Computed values

Crystal	Space group	System	Theory	Remark	Result
intermetallic TaPd8	No. 139	(100)-oriented surface, thickness t = 12.4 Å	v2-sregTM	-	D(E) averaged from about 0.2 eV below to about 0.2 eV above EF 0.884 states/eV per atom
Ru2IrSi3	P4/mmm	(101) surface, 11.2 Å film	PBEsol	-	surface energy 2.0 J m-2
CoC4N2H4Cl2	-	2D sheet	r2SCAN	-	largest local magnetic moment (spin contribution) 2.600 μ_B
Ag2HfS2Te	C2/m	-	PET-OMAD-S (machine-learned potential)	-	bulk modulus K 35 GPa
SrHOBr	No. 186	(11-20)-oriented surface, thickness t = 6.2 Å	PBEsol	-	VBM depth below vacuum 5.9 eV
Au2Sr2PAs	No. 187	(11-20)-oriented surface, thickness t = 11.0 Å	HSE06	-	computed minimum direct band gap 0.452 eV
intermetallic La3IrPt2	No. 12	Ag_{Pt} center (site 2 of 2), 1-in-12 replacement	PBEsol	doubtful	substitution energy E_sub 2.0 eV
niobium rhenium selenide (Nb3ReSe8)	No. 8	2D sheet, layer number N = 1	r2SCAN	-	CBM depth below vacuum 5.3 eV